Computed values

At the PBEsol level, the (001) surface of Sr2SiF8 (space group C2/m) (13.1 Å film) shows a specific surface energy of 0.51 J/m2.

At the revM11 level, CsAgSnCl6 (space group P312) shows a calculated max. energy gap near EF of 8.625 eV and a calculated energy of the lowest unoccupied state relative to the highest occupied state of 8.625 eV.

At the r2SCAN level, the point defect V(Te)× in Hf6PtTe2 (space group P31m) (27-atom supercell) shows a mean outward relaxation of the nearest neighbours around the defect of -0.038 angstrom and a maximum host-atom displacement Δr_max of 0.102 angstrom.

At the LDA level, the point defect Al(In)× (site 1 of 2) in In2Ga2Al3N7 (space group Cm) (28-atom supercell) shows a calculated max. energy gap near EF of 1.742 eV and a calculated energy of the lowest unoccupied state relative to the highest occupied state of 1.742 eV.

Measurements on undoped CdS (wurtzite, P63mc) find a band gap of 2.42 eV (at Γ). At the PBEsol level, the point defect Mo(Cd) in wurtzite CdS (space group P63mc) (substitution level 1/18) (remark: doubtful: the moment doesn't fit the electron count, so bands are partly filled on this k-mesh) shows a calculated max. energy gap near EF of 1.312 eV and a calculated energy of the lowest unoccupied state relative to the highest occupied state of 0.000 eV.

At the mBEEF level, CdSn2S3 (space group Imm2) (remark: doubtful: it includes the strain energy of another functional's geometry) shows an enthalpy of formation of -0.41 eV per atom.

At the SevenNet-0 (machine-learned potential) level, Fe4Ni3Pt3Cu2 (space group I4/mmm) (remark: doubtful: it relaxed to a cell whose proportions differ from the given one's by over 8%) shows an enthalpy of formation of -0.07 eV per atom.

At the PBEsol level, Cr3C2(0001) (space group R-3c) (9.1 Å slab) shows a specific surface energy of 3.27 J/m2.